First-principles data

Compound	Symmetry	Functional	Bare intraband plasma frequency ħω_p [eV]	Lowest-energy plasmon [eV]	Total solar absorptance of an opaque surface [%]	Luminous transmittance of a 10 nm thick film [%]	Interband ε2 averaged over 800–2500 nm
LaRuGa3	Pm-3m, #221	r²SCAN	2.97	14.03	45	21	34